Calculated properties

An O atom (bonded to 1 Ga and 2 Zn; 3.79 Å from the defect) at interstitial H (charge -1; as H on metal; nearest metals Ga at 1.5 Å, Ga at 2.7 Å, Ga at 2.8 Å, Ga at 3.2 Å and Zn at 3.3 Å) in amorphous InGaZnO4 of low density (5.53 g/cm³) was studied in r2SCAN (remark: not checked against measurements; a learned potential made the glass; usually not the lowest form at this charge; includes a lasting rearrangement of the glass; without the cell's charged background, about 0.2 eV higher per unit of positive charge; with the core hole its sign may differ), where its initial-state oxygen 1s core-electron binding energy minus its mean value in the film without defects equals -0.14 eV and its initial-state O 1s core-level shift (CLS) from the same atom's binding energy in the pristine structure equals -0.02 eV.